- Mo5W4Zr(101) surface (space group P4/mmm, No. 123), slab thickness = 9.3 Å: DFT (PBEsol) density of states within about 0.2 eV of the Fermi level 0.921 states/eV per atom
- RbLiSnBrCl5 (space group P1): DFT (PBEsol) volume 30 Å³/atom